Within QSGW, Hg₂CdTe₂Se in Cmc2₁ is found to have a minimum direct band gap (QSGW) of 0.56 eV.
Within r2SCAN+rVV10, Ba7Sb3O2 in I4/mmm is found to have a ρ of 5.52 g cm⁻³, a decomposition energy ΔEd (compound minus competing phases) of 15 meV per atom, an E_coh per atom of 4.26 eV atom⁻¹ and a DOS at EF of 0.40 per eV per atom.
Within DFT (r2SCAN), Ho2Ir2Si in Immm is found to have a ρ of 12.76 g cm⁻³, a decomposition energy ΔEd (compound minus competing phases) of 55 meV per atom and a DOS at EF of 0.66 per eV per atom.
Within r2SCAN+rVV10, La₃PbN in Pm3̄m is found to have a ρ of 7.96 g cm⁻³, an E_coh per atom of 5.25 eV atom⁻¹ and a DOS at EF of 0.632 per eV per atom.
The Ca vacancy (VCa) in CaFe2O4-type CaGa₂O₄ was studied in the study of a defect in HSE06 (with r2SCAN's lattice and size correction), where its depth of the defect donor level from the conduction band edge (HSE06 hybrid functional) equals 3.89 eV, its acceptor transition level of the defect above the valence band maximum (HSE06) equals 1.49 eV and its HSE06 depth of the defect's deepest level from the nearer band edge equals 1.49 eV.
Within r2SCAN+rVV10, a Cs₂SnTe₄(100) slab in Pnma is found to have a surface energy per unit area of 0.3 J m-2.
Within the study of a defect in HSE06 (with r2SCAN's lattice and size correction), a Co interstitial (Coᵢ) in Zn₃TeS₂ in Cc is found to have a depth of the defect donor level from the conduction band edge (HSE06 hybrid functional) of 0.30 eV and a HSE06 depth of the defect's deepest level from the nearer band edge of 0.51 eV.
Within DFT (r2SCAN), the (311) surface of rock-salt ZrB in Fm-3m is found to have a surface energy per unit area of 1.4 J m-2.
Within DFT (PBEsol), an orthorhombic MgGeN₂(210) slab (remark: may be polar) is found to have a surface energy per unit area of 1.9 J m-2.
Within r2SCAN+U, Li₃CrO₄ in Pmn2₁ is found to have a largest atomic magnetic moment of 0.79 μB, a magnetic polarization J of 0.14 T and an energy change from FM to the most stable non-FM ordering of 1 meV per magnetic atom.
Sr₂PO₃N in Pnma was studied in DFT (r2SCAN), where its ρ equals 4.57 g cm⁻³, its decomposition energy ΔEd (compound minus competing phases) equals -46 meV per atom and its E_coh per atom equals 5.53 eV atom⁻¹.
Within the RPA on parting layers (on PBEsol's orbitals, with r2SCAN+rVV10's spacing and relaxation), Li₂PoBr₆ in P3̄1m is found to have a RPA exfoliation energy of 10.2 meV/Å².